DFT results

Triisobutylaluminium adsorbed on Cu(111) (clean surface) (slab cell with a surface area of 1.48 nm²) was studied in optB88-vdW//r2SCAN+rVV10 (remark: not checked against measurements), where its adsorption energy for molecular (undissociated) adsorption, negative if favourable equals -1.56 eV. Within rev-vdW-DF2//r2SCAN+rVV10, (tert-butylimido)tris(dimethylamido)tantalum adsorbed on a full inhibitor layer of aniline (bound by aniline → C6H6N* + ½ H2; 2.7 per nm²) on W(110) (clean surface) (slab cell with a surface area of 1.48 nm²) (remark: not checked against measurements) is found to have an adsorption energy for molecular (undissociated) adsorption, negative if favourable of -0.84 eV. Within optB88-vdW//r2SCAN+rVV10, MoF6 adsorbed on ZnO(0001) (wurtzite, hydroxylated, bridging OH 5.6/nm²) (slab cell with a surface area of 1.08 nm²) (remark: not checked against measurements; includes a rearrangement of the surface; the polar slab has an unscreened field) is found to have an adsorption energy for molecular (undissociated) adsorption, negative if favourable of -3.00 eV. Within HSE06-D3(BJ)//r2SCAN+rVV10, tetrakis(dimethylamido)hafnium adsorbed on a full inhibitor layer of (dimethylamino)trimethylsilane (bound by SiMe3(NMe2) → SiC3H9* + C2H6N*; 0.8 per nm²) on unpassivated a-HfO2 slab without adsorbates (slab cell with a surface area of 1.19 nm²) (remark: not checked against measurements; one patch of a glass that a learned potential made) is found to have an adsorption energy for molecular (undissociated) adsorption, negative if favourable of -2.11 eV. Within rev-vdW-DF2//r2SCAN+rVV10, dicarbonyl(methylcyclopentadienyl)(nitrosyl)molybdenum adsorbed on a full inhibitor layer of bis(dimethylamino)dimethylsilane (bound by SiMe2(NMe2)2 + H* → SiC4H12N* + C2H7N; 2.1 per nm²) on a-SiO2 with an OH site density of 4.1 sites/nm² (slab cell with a surface area of 1.45 nm²) (remark: not checked against measurements; one patch of a glass that a learned potential made; the slab has a lower form) is found to have an adsorption energy for molecular (undissociated) adsorption, negative if favourable of -0.72 eV. Tricarbonyl(trimethylenemethane)ruthenium adsorbed on a full inhibitor layer of 2,2,6,6-tetramethyl-3,5-heptanedione (enol) (bound by Hthd → C11H19O2* + ½ H2; 1.7 per nm²) on bare TiN(100) (1.78 nm² cell) was studied in optB88-vdW//r2SCAN+rVV10 (remark: not checked against measurements), where its adsorption energy for molecular (undissociated) adsorption, negative if favourable equals -0.64 eV. MoO2Cl2 adsorbed on a full inhibitor layer of butanethiol (bound by BuSH → C4H9S* + ½ H2; 5.7 per nm²) on 0.25 ML O(hcp)/Ru(0001) in the (2×2) phase (slab cell with a surface area of 1.76 nm²) was studied in rev-vdW-DF2//r2SCAN+rVV10 (remark: not checked against measurements), where its adsorption energy for molecular (undissociated) adsorption, negative if favourable equals -0.50 eV. H2O adsorbed on a full inhibitor layer of trimethoxy(propyl)silane (bound by Si(nPr)(OMe)3 → SiC6H15O3* + ½ H2; 1.8 per nm²) on Pt(111) (clean surface) (slab cell with a surface area of 1.67 nm²) was studied in r2SCAN+rVV10 (remark: this method missed its lab check on layers' densities and losses), where its adsorption energy for molecular (undissociated) adsorption, negative if favourable equals -0.62 eV. GeCl4 adsorbed on Si0.5Ge0.5(100)-(2×1), with one H on each dimer atom (1.22 nm² cell) was studied in ωB97M-V//r2SCAN+rVV10 (remark: not checked against measurements; one random arrangement of the alloy), where its adsorption energy for molecular (undissociated) adsorption, negative if favourable equals -0.46 eV. Tricarbonyl(trimethylenemethane)ruthenium adsorbed on a full inhibitor layer of (dimethylamino)trimethylsilane (bound by SiMe3(NMe2) + H* → SiC3H9* + C2H7N; 2.8 per nm²) on native cobalt oxide, modelled as wurtzite CoO(0001) with 5.7 bridging OH/nm² (slab cell with a surface area of 1.40 nm²) was studied in r2SCAN+rVV10 (remark: not checked against measurements), where its adsorption energy for molecular (undissociated) adsorption, negative if favourable equals -0.38 eV. HfCl4 adsorbed on a full inhibitor layer of octylphosphonic acid (bound by OctPO3H2 + NH2* → PC8H18O3* + NH3; 4.3 per nm²) on amorphous Si3N4 surface with 4.3 NH2 nm⁻² and 4.3 NH nm⁻² (slab cell with a surface area of 1.16 nm²) was studied in optB88-vdW//r2SCAN+rVV10 (remark: not checked against measurements; one patch of a glass that a learned potential made; the slab has a lower form), where its adsorption energy for molecular (undissociated) adsorption, negative if favourable equals -0.57 eV. Within ωB97M-V//r2SCAN+rVV10, H2 adsorbed on Si(100)-(2×1), with one H on each dimer atom, carrying the product of Si-H* + Ru(cymene)(chd) → Si-Ru(cymene)(chd·H)* (slab cell with a surface area of 1.18 nm²) (remark: not checked against measurements; the precursor's own reaction is doubtful) is found to have an adsorption energy for molecular (undissociated) adsorption, negative if favourable of -0.09 eV.